DFT results

PBEsol run on V3Pd4 (P6/mmm), neutral vanadium-on-palladium antisite defect (14-fold site), Pd-rich environment, 28 atoms per supercell finished: formation enthalpy = 1.08 eV
PET-OMat-S (machine-learned potential) run on MnAu12Ag3 (P4/mmm), neutral Va_Ag (site 1 of 2), supercell size: 32 atoms, reference: pure elements finished: formation enthalpy = 0.55 eV
r2SCAN run on MgMn2Pd5 (I4/mmm), neutral Va_Pd (next to 2 Mg, 4 Mn and 6 Pd), supercell size: 32 atoms, reference: pure elements finished: formation enthalpy = 1.74 eV
r2SCAN run on La6CN2O3 (C2/m), neutral La vacancy (next to 2 C, 1 N and 3 O), 36-atom cell, from the pure elements finished: formation enthalpy = 3.51 eV
PBEsol run on Hf2RhAu3 (P4mm), neutral Rh_Au (next to 5 Au and 5 Hf), supercell size: 24 atoms, reference: pure elements (remark: doubtful) finished: formation enthalpy = -0.52 eV
PET-OMat-S (machine-learned potential) run on Ge11Si (P1), neutral Ge_i, Ge-rich environment, 36 atoms per supercell finished: formation enthalpy = 3.01 eV
r2SCAN+SOC run on Mg2HfPt3 (P-3m1), neutral Pt_Hf, supercell size: 36 atoms, reference: pure elements (remark: doubtful: it includes the strain energy of another functional's geometry) finished: formation enthalpy = 2.14 eV
r2SCAN+D3(BJ) run on LaY2Cu2Al7 (C2/m), neutral Cu_i, supercell size: 36 atoms, reference: pure elements finished: formation enthalpy = 2.44 eV